At the LAK on r2SCAN geometries level, an O atom (of a hydroxyl; neighbours Ga at 1.93 Å (which has 3 O), In at 2.62 Å (6 O); H at 0.992 Å; 0.99 Å from the defect) at interstitial H (charge -1; as a hydroxyl; nearest metals Ga at 2.2 Å, Zn at 2.3 Å, Ga at 2.7 Å, Ga at 2.7 Å and In at 3.0 Å) in InGaZnO4 with an amorphous structure (remark: such values missed their lab check; a learned potential made the glass; metals trap two of the electrons, and in HSE06 such forms are almost never as stable as charge +1) shows a ¹⁷O QCC (C_Q) of 5.58 MHz and a quadrupolar asymmetry of 0.69.